DFT results

PET-OMat-S (machine-learned potential) run on Sc2ZrCoCu2Al3 (Amm2, orthorhombic), (010) face, slab thickness = 11.3 Å finished: surface energy = 1.41 J/m²
mBEEF run on Pd4Cu3Sn2 (C2/m, monoclinic) (remark: doubtful: it includes the strain energy of another functional's geometry) finished: formation energy = -0.39 eV per atom
r²SCAN+D3(BJ)-ATM run on Na2CdTiO4 (I-4, tetragonal), (100) face, slab thickness = 5.1 Å finished: calculated band gap = 2.80 eV
DFT (r2SCAN) run on Ta5Si3 (Fmmm), Cd substituting for Ta (4-fold site), 1 in 20 finished: substitution energy = 3.40 eV
DFT (r2SCAN) run on Pd2AuAgSn4 (P-3m1), (10-10) surface, 10.8 Å film finished: work function = 4.33 eV
DFT (PBEsol) run on MgNi2Si2 (I4/mmm, tetragonal) (remark: without LO-TO splitting) finished: highest zone-center phonon = 475 cm⁻¹
DFT-LDA run on stannite Cu2HgSnSe4 (I-42m), Bi substituting for Sn, 1 in 5 finished: calculated gap between filled and empty levels = 0.000 eV
DFT (PBEsol) run on TiNbAlN (P-6m2, hexagonal), neutral vacant Al site (next to 6 Al and 6 Nb), simulation box of 32 atoms finished: density of states within about 0.4 eV of the Fermi level = 0.493 states/eV per atom